DFT results

Within HSE06, orthorhombic Mn2MgSSe2 (space group No. 44) (remark: not the ground state) is found to have a bulk modulus of 54 GPa.
triclinic C9H9NO2 (space group No. 2) ((001) plane strained biaxially by +1.2%) was studied in DD-RSH-CAM, where its calculated band gap equals 5.75 eV.
triclinic C2H6N10S2 (space group No. 2) (at 1.5 GPa) was studied in HSE06+D3(BJ), where its volume equals 9.9 Å³ per atom.
Sc2FeAl4Ge2 (space group I4/mmm) was studied in GAM, where its volume equals 16.9 Å³ per atom.
tetragonal ZnCu2Sc (space group No. 123) was studied in HSE06 (remark: without LO-TO splitting), where its highest zone-center phonon equals 210 cm⁻¹.
InGa5BSb7 (space group R3m) was studied in r2SCAN, where its formation energy equals -0.06 eV per atom.
monoclinic NiPd5Ge4 (space group No. 6) (uniaxial strain ε = +1.5% along [100]) was studied in MACE-MPA-0 (machine-learned potential), where its volume equals 15.9 Å³ per atom.
trigonal Al3Lu9O2 (space group No. 164) was studied in PET-OMat-S (machine-learned potential), where its volume equals 21.3 Å³ per atom.
Within r²SCAN+SOC, SrCu2GeSb2 (space group P-3m1) (-2% biaxial strain in the (0001) plane) is found to have a density of states within about 0.2 eV of the Fermi level of 0.102 states/eV per atom, an energy relative to the unstrained cell of 5.591 meV/atom and a mean in-plane stress, positive in tension of -1.825 GPa.
Within PBEsol, monoclinic Ge2Bi2S5 (space group No. 8) is found to have a formation energy of -0.31 eV per atom.
tetragonal Cu9FeTi2 (space group No. 123) was studied in r2SCAN, where its density of states within about 0.4 eV of the Fermi level equals 0.876 states/eV per atom, its spin polarisation near the Fermi level equals -0.11 % and its largest spin moment on one atom equals 3.110 μB.
rhombohedral CoNi7 (space group No. 166) (in the Fe7Co lattice) was studied in PBEsol, where its mean distance to the nearest neighbour equals 2.418 Å and its mean distance from the Ni site to its 8 nearest neighbours equals 2.421 Å.